When a substitutional Ir impurity at the Hf site (IrHf) in baddeleyite-type HfO$_{2}$ (spin-polarized, total moment 1 μB at charge state -4 and 0 μB at charge state -5, not the lowest-energy structure but a metastable one at charge state -5) is calculated with HSE06 (remark: one charge is never the lowest (negative U); an unsure charge correction; such energies were too low in their lab check), the vertical photoionization energy (electron release from charge -5) is 1.79 eV.

When a H interstitial (H$_{i}$) in hexagonal La$_{2}$O$_{3}$ (P$\bar{3}$m1) (M$_{tot}$ = 0 μ_B at q = +1, M$_{tot}$ = 1 μ_B at q = 0) is calculated with HISS (remark: one charge is never the lowest (negative U); such values missed their lab check), the vertical photoionization energy (electron release from charge 0) is 1.52 eV.

When an oxygen–gallium divacancy (VO–VGa) in InGaZnO$_{4}$ (P2/m) (cations ordered, O site, first shell of 2 Ga + 2 Zn with mean distance 2.03 Å, m$_{tot}$ = 1 μB at q = +2 and 2 μB at q = +1, metastable (not lowest-energy) state at q = +1) is calculated with HISS (remark: one charge is never the lowest (negative U); such values missed their lab check), the vertical photoionization energy (electron release from charge +1) is 1.90 eV and the vertical emission energy if radiative (hole capture at charge +1) is 2.15 eV.

When a substitutional W impurity at the Ga site (WGa) in monoclinic Ga$_{2}$O$_{3}$ (on Ga bonded to 6 O at 2.00 Å on average, magnetization 2 μB per cell at charge +1 and 3 μB per cell at charge 0) is calculated with r2SCAN (remark: one charge would lose its carrier to a band; such energies were too low in their lab check), the vertical photoionization energy (electron release from charge 0) is 0.66 eV.

We ran r2SCAN on interstitial Si in beta-Si3N4 (P63/m) (net spin 1 μB at charge -3 and 0 μB at charge -4, in a metastable form at charge -3) (remark: an unsure charge correction; such energies were too low in their lab check) and found that its vertical photoionization energy (electron release from charge -4) is 1.64 eV and its vertical emission energy if radiative (hole capture at charge -4) is 3.35 eV.

When a single vacancy (VSi) in diamond cubic Si (M$_{tot}$ = 1 μ_B at q = -1, M$_{tot}$ = 0 μ_B at q = -2) is calculated with r2SCAN (remark: the spin is unsure; a lower electronic state was found; such energies were too low in their lab check), the vertical photoionization energy (electron release from charge -2) is 0.18 eV and the vertical emission energy if radiative (hole capture at charge -2) is 0.60 eV.

We ran r2SCAN on a Pt interstitial (Pt$_{i}$) in low quartz (SiO$_{2}$) (M$_{tot}$ = 0 μ_B at q = 0, M$_{tot}$ = 1 μ_B at q = -1) (remark: one charge is never the lowest (negative U); such energies were too low in their lab check) and found that its vertical photoionization energy (electron release from charge -1) is 3.18 eV and its vertical emission energy if radiative (hole capture at charge -1) is 3.42 eV.

When a substitutional P impurity at the Si site (PSi) in HfSiO$_{4}$ (I4$_{1}$/amd) (M$_{tot}$ = 1 μ_B at q = -2, M$_{tot}$ = 0 μ_B at q = -3) is calculated with HSE06 (remark: one charge is never the lowest (negative U); it has rearranged away from the named sites; such energies were too low in their lab check), the vertical photoionization energy (electron release from charge -3) is 3.59 eV and the vertical emission energy if radiative (hole capture at charge -3) is 3.65 eV.

We ran r2SCAN on a substitutional Ta impurity at the Ga site (TaGa) in wurtzite GaN (M$_{tot}$ = 0 μ_B at q = +2, M$_{tot}$ = 1 μ_B at q = +1) (remark: one charge would lose its carrier to a band; such energies were too low in their lab check) and found that its vertical photoionization energy (electron release from charge +1) is 0.51 eV and its vertical emission energy if radiative (hole capture at charge +1) is 1.85 eV.

We ran r2SCAN on a substitutional Ni impurity at the In site (NiIn) in bixbyite In$_{2}$O$_{3}$ (Ia$\bar{3}$) (on In bonded to 6 O at 2.18 Å on average, magnetization 0 μB per cell at charge +1 and 1 μB per cell at charge 0) (remark: such energies were too low in their lab check) and found that its vertical photoionization energy (electron release from charge 0) is 1.57 eV.

When a F interstitial (F$_{i}$) in monoclinic ZrO$_{2}$ (P2$_{1}$/c) (spin-polarized, total moment 2 μB at charge state +1 and 1 μB at charge state 0, not the lowest-energy structure but a metastable one at charge state 0) is calculated with HSE06 (remark: the same atoms are lower as another defect; the host also self-traps holes; such energies were too low in their lab check), the vertical photoionization energy (hole release from charge +1) is 2.22 eV.

We ran HISS on a Pt interstitial (Pt$_{i}$) in 4H-SiC (M$_{tot}$ = 0 μ_B at q = 0, M$_{tot}$ = 1 μ_B at q = -1) (remark: such values missed their lab check) and found that its vertical photoionization energy (electron release from charge -1) is 1.36 eV and its vertical emission energy if radiative (hole capture at charge -1) is 2.32 eV.

We ran HISS on a substitutional Ru impurity at the Al site (RuAl) in corundum (Al$_{2}$O$_{3}$) (M$_{tot}$ = 1 μ_B at q = -4, M$_{tot}$ = 0 μ_B at q = -5) (remark: one charge is never the lowest (negative U); an unsure charge correction; such values missed their lab check) and found that its vertical photoionization energy (electron release from charge -5) is 2.45 eV and its vertical emission energy if radiative (hole capture at charge -5) is 7.00 eV.

We ran r2SCAN on a substitutional Ge impurity at the Al site (GeAl) in wurtzite AlN (M$_{tot}$ = 0 μ_B at q = +1, M$_{tot}$ = 1 μ_B at q = 0) (remark: one charge is never the lowest (negative U); such energies were too low in their lab check) and found that its vertical photoionization energy (electron release from charge 0) is 1.85 eV and its vertical emission energy if radiative (hole capture at charge 0) is 3.05 eV.